{"compound": "Mg3Zn2O5", "space_group": "R-3m", "method": "PET-OMAD-S (machine-learned potential)", "bulk modulus [GPa]": 174}
{"compound": "MgPtPdSi", "space_group": "F-43m", "method": "HSE06", "bulk modulus [GPa]": 161}
{"compound": "PdAl", "space_group": "P213", "method": "PBEsol", "bulk modulus [GPa]": 167}
{"compound": "VAu", "space_group": "P4/nmm", "method": "PBEsol", "bulk modulus [GPa]": 193}
{"compound": "Ti4NiAg", "space_group": "Cmmm", "method": "EAM (force field)", "remark": "doubtful: it relaxed to a cell whose proportions differ from the given one's by over 8%", "bulk modulus [GPa]": 107}
{"compound": "MgCdZn3Te5", "space_group": "R3m", "method": "MACE-MPA-0+D3(BJ) (machine-learned potential)", "bulk modulus [GPa]": 47}
{"compound": "In2Al5As7", "space_group": "R3m", "method": "PET-MAD-S 1.6 (machine-learned potential)", "bulk modulus [GPa]": 64}
{"compound": "NbAg5", "space_group": "P4/mmm", "method": "HISS", "bulk modulus [GPa]": 107}
{"compound": "Mg3Zr4Al", "space_group": "P4/mmm", "method": "MACE-MPA-0 (machine-learned potential)", "bulk modulus [GPa]": 85}
{"compound": "La3As2S", "space_group": "Immm", "method": "HSE06", "bulk modulus [GPa]": 75}
{"compound": "MoNiAu2", "space_group": "P4mm", "method": "PBEsol", "bulk modulus [GPa]": 210}
{"compound": "Y2ZnSi", "space_group": "Amm2", "method": "PBEsol", "bulk modulus [GPa]": 78}
{"compound": "Na2MgSiTe4", "space_group": "I-42m", "method": "PBEsol", "bulk modulus [GPa]": 24}
{"compound": "CaYPt4In2", "space_group": "P-6m2", "method": "PBEsol", "bulk modulus [GPa]": 121}
{"compound": "Sc3Cu2Zn3", "space_group": "P-62m", "method": "PET-OMAD-S (machine-learned potential)", "bulk modulus [GPa]": 85}
{"compound": "LiGeNO", "space_group": "R3m", "method": "SevenNet-l3i5 (machine-learned potential)", "bulk modulus [GPa]": 94}
{"compound": "Ta2NbRh9", "space_group": "P-3m1", "method": "HSE06", "bulk modulus [GPa]": 295}
{"compound": "HfTiMoCo", "space_group": "P4mm", "method": "PBEsol", "bulk modulus [GPa]": 176}
{"compound": "MgTe", "space_group": "R3m", "method": "PET-OMAD-S (machine-learned potential)", "bulk modulus [GPa]": 38}
{"compound": "Hg3Ag", "space_group": "Cmmm", "method": "SOGGA", "bulk modulus [GPa]": 70}
{"compound": "B7PSb6", "space_group": "I-4m2", "method": "PBEsol", "bulk modulus [GPa]": 112}
{"compound": "cadmium thiogallate (CdGa2S4)", "space_group": "P-42m", "method": "HSE06", "bulk modulus [GPa]": 54}
{"compound": "Y2Ir2Li", "space_group": "Immm", "method": "PBEsol", "bulk modulus [GPa]": 98}
{"compound": "CoPt3Si8", "space_group": "Pm-3m", "method": "PET-OMat-S (machine-learned potential)", "bulk modulus [GPa]": 155}
{"compound": "ErZnAsO", "space_group": "R-3m", "method": "SevenNet-0 (machine-learned potential)", "bulk modulus [GPa]": 82}
{"compound": "InGa5P6", "space_group": "P3m1", "method": "PBEsol", "bulk modulus [GPa]": 80}
{"compound": "Mg2La2CuAgP4", "space_group": "Cm", "method": "PET-OMAD-S (machine-learned potential)", "bulk modulus [GPa]": 76}
{"compound": "TiIrPt", "space_group": "P63/mmc", "method": "PET-OMAD-S (machine-learned potential)", "bulk modulus [GPa]": 253}
{"compound": "Ba2Ag3Ga", "space_group": "Pmm2", "method": "HSE06", "bulk modulus [GPa]": 31}
{"compound": "CaZnAgGa", "space_group": "F-43m", "method": "PET-OMAD-S (machine-learned potential)", "bulk modulus [GPa]": 58}
{"compound": "HfTiIr6", "space_group": "Fm-3m", "method": "HSE06", "bulk modulus [GPa]": 320}
{"compound": "Sr2Si3Al", "space_group": "P-6m2", "method": "HISS", "bulk modulus [GPa]": 53}